NH₂-functionalized reconstructed α-cristobalite SiO₂(101) after replacing 2.5 NH₂ per square nanometre with F, 1.63 nm² surface cell | r2SCAN+rVV10 (remark: the surface is metastable, as it has a lower form) | mean Bader charge of added F bonded to 1 Si -0.87 e | mean F-Si bond length for added F bonded to 1 Si 1.580 Å
initially clean SrO-ended tetragonal SrTiO₃(001) slab in which 9.9 O nm⁻² have each been replaced by 2 F, 1.21 nm² surface cell | r2SCAN+rVV10 (remark: a rebuilt layer, which a real surface needn't reach) | mean Bader charge of added F bonded to 3 Sr -0.86 e | mean F-Sr bond length for added F bonded to 3 Sr 2.484 Å